Calculated properties

compound; case; theory; remark; minimum bond distance r_min(Ru–C) [Å]; longest Ru–C bond length [Å]; shortest Ru–Ir_surf bond distance [Å]; d_max(Ru–Ir) to the surface [Å]; Δz above the uppermost heavy atom of the adsorbate-free surface [Å]
bare Ir(111); Ru atom (bonded to 6 C, and to 4 Ir of the surface) of intact adsorbed RuCp2, coverage 0.98 per nm²; r²SCAN+rVV10; "partly dissociated, with a bond stretched by over 18%; at best metastable, as a reacted form is lower"; 2.16; 2.29; 2.53; 3.23; 2.1